Calculated properties

We ran GGA-PBEsol on Ca4GeS5 [I4, no. 79] (remark: doubtful) and found that its c-axis phonon thermal conductivity κph at room temperature is 3.796 W m-1 K-1.
When HfGe2Si3N8 [R-3m, no. 166] is calculated with GGA-PBEsol (remark: doubtful: two programs disagree under PBEsol), the c-axis phonon thermal conductivity κph at room temperature is 14.22 W m-1 K-1 and the direction-averaged lattice contribution to the thermal conductivity at room temperature with every element isotopically pure is 13.06 W m-1 K-1.
When CuHg2GaSe4 [I-42m, no. 121] is calculated with GGA-PBEsol (remark: doubtful), the c-axis phonon thermal conductivity κph at room temperature is 1.144 W m-1 K-1.
We ran r²SCAN on AlGa3P3Sb [P3m1, no. 156] (remark: doubtful) and found that its c-axis phonon thermal conductivity κph at room temperature is 13.64 W m-1 K-1.
We ran r²SCAN on CuInS2 (copper indium sulfide) [P3m1, no. 156] (remark: doubtful) and found that its c-axis phonon thermal conductivity κph at room temperature is 2.527 W m-1 K-1. Measurements on CuInS2 (chalcopyrite, I-42d) find a thermal conductivity of 0.037 W/(cm K), or 3.7 W/(m K).
We ran r²SCAN on CaZn5O6 [P31m, no. 157] (remark: doubtful: two programs disagree under PBEsol) and found that its c-axis phonon thermal conductivity κph at room temperature is 13.94 W m-1 K-1.
When Ca2SCl2 [R-3m, no. 166] is calculated with r²SCAN+D3(BJ) (remark: doubtful), the c-axis phonon thermal conductivity κph at room temperature is 1.476 W m-1 K-1.
When CdHgZn2Te4 [R3m] is calculated with r²SCAN (remark: doubtful), the c-axis phonon thermal conductivity κph at room temperature is 1.079 W m-1 K-1.
We ran r²SCAN on AgCu2AsSe4 [I-42m, no. 121] (remark: doubtful) and found that its c-axis phonon thermal conductivity κph at room temperature is 1.019 W m-1 K-1.
When CdZn4SSe4 [R3m, no. 160] is calculated with r²SCAN (remark: doubtful: two programs disagree under PBEsol), the c-axis phonon thermal conductivity κph at room temperature is 4.559 W m-1 K-1.
When MgAg2SnS4 [P-42m] is calculated with r²SCAN (remark: doubtful: two programs disagree under PBEsol), the c-axis phonon thermal conductivity κph at room temperature is 0.909 W m-1 K-1 and the direction-averaged lattice contribution to the thermal conductivity at room temperature with every element isotopically pure is 1.253 W m-1 K-1.
When GeSi2 [P-3m1, no. 164] (+3% biaxial strain in the (0001) plane) is calculated with r²SCAN (remark: doubtful: two programs disagree under PBEsol), the c-axis phonon thermal conductivity κph at room temperature is 51.17 W m-1 K-1.